DFT results

HfLuN2 (space group I41/amd); GGA-PBEsol; modulus of rigidity 179 GPa; Young's modulus 430 GPa
PbAlAsO6 (space group P312); r2SCAN+rVV10; modulus of rigidity 106 GPa; Young's modulus 268 GPa
YbB (space group Cmcm); r2SCAN+D4; modulus of rigidity 44 GPa; Young's modulus 105 GPa
V5K3O14 (space group P-1); r2SCAN+rVV10; modulus of rigidity 10 GPa; Young's modulus 25 GPa
YTe3 (space group I41/amd); r2SCAN+rVV10; modulus of rigidity 25 GPa; Young's modulus 63 GPa
Ta2Li4O7 (space group P-1); r²SCAN; modulus of rigidity 52 GPa; Young's modulus 132 GPa
Pb4SrSeS4 (space group I4/m); r2SCAN+rVV10; modulus of rigidity 31 GPa; Young's modulus 79 GPa
Ni2Co (space group Cmcm); r²SCAN; modulus of rigidity 89 GPa; Young's modulus 235 GPa
half-Heusler IrMnSb; r²SCAN; modulus of rigidity 45 GPa; Young's modulus 123 GPa
HfTiOs2 (space group Fm-3m); r²SCAN; modulus of rigidity 129 GPa; Young's modulus 330 GPa
ZnSrSbAs (space group I4/mmm); r2SCAN+rVV10; modulus of rigidity 34 GPa; Young's modulus 82 GPa
Ta6Si2O11 (space group P-3m1); r²SCAN; modulus of rigidity 127 GPa; Young's modulus 323 GPa
CuNi3O4 (space group Cmmm); r2SCAN+U; modulus of rigidity 90 GPa; Young's modulus 235 GPa
K2LaAgB2O6 (space group P21/c); r²SCAN; modulus of rigidity 26 GPa; Young's modulus 69 GPa
AgMg2B3 (space group Cmcm); r²SCAN; modulus of rigidity 77 GPa; Young's modulus 190 GPa
Ga2HgTe2 (space group P-3m1); r2SCAN+rVV10; modulus of rigidity 8 GPa; Young's modulus 21 GPa